{"formula": "Nb2GaC MAX phase", "sg": "P63/mmc", "case": "Sn substituting for Ga, 1 in 8", "xc": "MGGAC", "density of states within about 0.4 eV of the Fermi level [states/eV per atom]": 0.388}
{"formula": "Ti₂TaNbAl₁₂", "sg": "P4/mmm", "xc": "DFT (LDA)", "density of states within about 0.4 eV of the Fermi level [states/eV per atom]": 0.306}
{"formula": "Ti3Pd5", "sg": "P4/mmm", "case": "Cd substituting for Pd (next to 2 Pd and 8 Ti), 1 in 20", "xc": "r2SCAN+D3(BJ)-ATM", "density of states within about 0.4 eV of the Fermi level [states/eV per atom]": 0.679}
{"formula": "Ca2Au4Ga3Sn", "sg": "P-4m2", "case": "neutral Au vacancy (site 2 of 3), 30-atom cell", "xc": "DFT (LDA)", "density of states within about 0.4 eV of the Fermi level [states/eV per atom]": 0.436}